- InGaAs2 [I-42d], Ga on In's site, in the growth that favours it most: r²SCAN+rVV10 with HSE06 band edges formation energy with the Fermi level at midgap 0.09 eV
- ZnMg2O3 [P-3m1], Cl dopant on an O site (Cl_O), Wyckoff position 2d (1/3, 2/3, 0.83), most favorable growth conditions for the defect: r²SCAN with HSE06 band edges formation energy with the Fermi level at midgap 2.13 eV
- GaNa3K6Sb4 [P6_3/mmc], H interstitial defect (H_i), growth conditions giving the lowest defect formation energy: r²SCAN+rVV10 with HSE06 band edges formation energy with the Fermi level at midgap 1.30 eV
- hexagonal-diamond germanium, substitutional Si impurity (Si_Ge), growth conditions giving the lowest defect formation energy: r²SCAN with HSE06 band edges formation energy with the Fermi level at midgap 0.05 eV